Computed values

gaseous ZnEt2(py), name: diethyl(pyridine)zinc | G0W0@ωB97X-D3(BJ)//ωB97X-D3(BJ) (remark: not checked against measurements) | negative of the energy of occupied level 8 relative to vacuum, counted from the highest, degenerate levels grouped 12.0 eV | negative of the energy of occupied level 9 relative to vacuum, counted from the highest, degenerate levels grouped 13.5 eV | negative of the energy of occupied level 10 relative to vacuum, counted from the highest, degenerate levels grouped 13.6 eV | negative of the energy of occupied level 11 relative to vacuum, counted from the highest, degenerate levels grouped 13.7 eV | negative of the energy of occupied level 12 relative to vacuum, counted from the highest, degenerate levels grouped 14.1 eV | negative of the energy of occupied level 13 relative to vacuum, counted from the highest, degenerate levels grouped 14.1 eV
gaseous 2-C5F8, name: octafluoro-2-pentyne | G0W0@ωB97X-D3(BJ)//ωB97X-D3(BJ) (remark: not checked against measurements) | negative of the energy of occupied level 8 relative to vacuum, counted from the highest, degenerate levels grouped 20.1 eV | negative of the energy of occupied level 9 relative to vacuum, counted from the highest, degenerate levels grouped 20.4 eV | negative of the energy of occupied level 10 relative to vacuum, counted from the highest, degenerate levels grouped 21.2 eV | negative of the energy of occupied level 11 relative to vacuum, counted from the highest, degenerate levels grouped 21.5 eV | negative of the energy of occupied level 12 relative to vacuum, counted from the highest, degenerate levels grouped 22.0 eV | negative of the energy of occupied level 13 relative to vacuum, counted from the highest, degenerate levels grouped 23.7 eV